hybrid DFT (HSE06) predicts that the vacancy-Ca pair (V_N–Ca_Al) in 2H-aluminum nitride (charge -1, spin 1/2, about C1 symmetry, nucleus: N with 4 Al at 1.87 to 1.93 Å, 4.84 Å from the atom with the most spin) has an isotropic ¹⁴N hyperfine coupling a of 19.3 MHz, an axial ¹⁴N hyperfine coupling b (A∥ = a + 2b) of 1.64 MHz, a quadrupole coupling eQVzz/h of ¹⁴N of 0.17 MHz, a field-gradient asymmetry η of 0.69, a net spin on the atom (in its Voronoi cell) of 0.041 electrons and a net s spin on the atom (in its PAW sphere) of 0.006 electrons. DD-PBE0 on HSE06 geometries predicts that a Pd-for-Ga substitution (Pd_Ga) in wurtzite gallium nitride (charge -1, spin 1, about Cs symmetry, nucleus: N with 3 Ga at 1.91 Å and 1 Pd at 2.14 Å, 2.14 Å from the atom with the most spin) has an isotropic ¹⁴N hyperfine coupling a of 16.6 MHz, an axial ¹⁴N hyperfine coupling b (A∥ = a + 2b) of 4.90 MHz, a quadrupole coupling eQVzz/h of ¹⁴N of 0.33 MHz and a net spin on the atom (in its Voronoi cell) of 0.212 electrons. DD-PBE0 on HSE06 geometries predicts that the vacancy-C pair (V_B–C_B) in h-boron nitride (at the measured lattice, charge 0, spin 1, about Cs symmetry, nucleus: N with 2 B at 1.40 Å, with the most spin) (remark: not fully relaxed) has an isotropic ¹⁴N hyperfine coupling a of 44.3 MHz, an axial ¹⁴N hyperfine coupling b (A∥ = a + 2b) of 19.7 MHz, a quadrupole coupling eQVzz/h of ¹⁴N of 4.10 MHz and a net spin on the atom (in its Voronoi cell) of 0.802 electrons. PBEsol on HSE06 geometries predicts that an interstitial Rh atom (Rh_i) in β-silicon nitride (P6_3/m) (charge +2, spin 1/2, about Ci symmetry, nucleus: N with 3 Si at 1.75 to 1.76 Å and 1 Rh at 2.49 Å, 2.49 Å from the atom with the most spin, mean of 2 alike) has an isotropic ¹⁴N hyperfine coupling a of 15.0 MHz, an axial ¹⁴N hyperfine coupling b (A∥ = a + 2b) of 6.01 MHz, a quadrupole coupling eQVzz/h of ¹⁴N of -0.98 MHz and a net spin on the atom (in its Voronoi cell) of 0.114 electrons.